## Au5Cu (space group P-62m), Ag on the Au site (next to 9 Au and 3 Cu), 1 in 30
MACE-MPA-0 (machine-learned potential) results
substitution energy E_sub: -0.1 eV

## delafossite AgAlO2 (space group R-3m), Zn on the Ag site, 1 in 7
r²SCAN results
substitution energy E_sub: 0.2 eV

## BeTe (space group R-3m), Se substituting for Te, 1 in 26
HSE06+D3(BJ) results
remark: doubtful: it includes the strain energy of another functional's geometry
substitution energy E_sub: -0.9 eV

## Pd3TlH (space group Pm-3m), Pb substituting for Tl, 1 in 7
r²SCAN results
substitution energy E_sub: 0.0 eV